compound, symmetry, functional, result
NpMgAc₂S₆, No. 14, r2SCAN+rVV10, calculated minimum direct band gap 1.42 eV; calculated band gap with SOC 1.31 eV
TaYbF₇, No. 11, HSE06, calculated minimum direct band gap 1.55 eV; calculated band gap with SOC 0.99 eV; calculated smallest same-k valence-to-conduction gap with SOC 0.99 eV
ZnSrSb, No. 12, HSE06, calculated minimum direct band gap 0.98 eV; calculated band gap with SOC 0.70 eV; calculated smallest same-k valence-to-conduction gap with SOC 0.94 eV
Zn₂LiKCl₆, No. 15, HSE06, calculated minimum direct band gap 5.76 eV; calculated band gap with SOC 5.72 eV
TcO₅S, No. 15, HSE06, calculated minimum direct band gap 1.88 eV
Rh₂Rb₃O₄, No. 63, HSE06, calculated minimum direct band gap 1.58 eV
defect chalcopyrite zinc aluminum telluride, -, r2SCAN+rVV10, calculated minimum direct band gap 2.18 eV; calculated band gap with SOC 1.78 eV
La₂SeS₂, No. 164, HSE06, calculated minimum direct band gap 3.13 eV; calculated band gap with SOC 2.96 eV
RhSc₃O₆, No. 148, HSE06, calculated minimum direct band gap 3.85 eV; calculated band gap with SOC 3.84 eV
Cr₃MgY₄O₁₂, No. 2, HSE06, calculated minimum direct band gap 1.79 eV
Zn₂MgP₂, No. 164, HSE06, calculated minimum direct band gap 2.16 eV; calculated band gap with SOC 1.23 eV
OsCsC₃O₃Cl₃, No. 14, HSE06, calculated minimum direct band gap 5.08 eV; calculated band gap with SOC 4.89 eV; calculated smallest same-k valence-to-conduction gap with SOC 4.91 eV